H-terminated Si(111) with one H per top-layer Si atom, etch step (*Si)2SiCl2 + Cl2(g) → (*Si)SiCl3 + *SiCl (Cl2 breaking the Si-Si back bond; once the site has reacted with 1 HCl), 1.15 nm² cell; RPBE//r2SCAN+rVV10 (remark: not checked against measurements); E$_{ads}$ before reaction (negative = bound): 0.17 eV; best-site reaction energy, ΔE$_{r}$, with the separated reactants as the zero of energy: -1.18 eV
α-quartz SiO2(0001) with 9.7 geminal silanols per nm², etch step (*O)2SiCl2 + HF(g) → (*O)SiCl2F + *OH (HF breaking the Si-O back bond), 1.44 nm² cell; rev-vdW-DF2//r2SCAN+rVV10 (remark: not checked against measurements); adsorption energy E$_{ads}$ before reaction (negative = exothermic): -0.44 eV; relative energy of the product (separated reactants = 0): 0.09 eV; E(product) − E(separated reactants) at the best site found: -0.41 eV